First-principles data

compound	symmetry	case	method	lowest optical phonon frequency at Γ (imaginary shown as negative) [cm^-1]
TaVCu6Zn4	I4/mmm	at 20 GPa	MACE-MPA-0 (machine-learned potential)	95.31
SnGe₄C	P3m1	-	PET-OMAD-S (machine-learned potential)	44.61